{"formula": "HgIn2Te4", "sg": "Fmm2, #42", "xc": "revTPSS", "remark": "doubtful: it includes the strain energy of another functional's geometry", "ΔE relative to the I-4 configuration [meV/atom]": 0.932}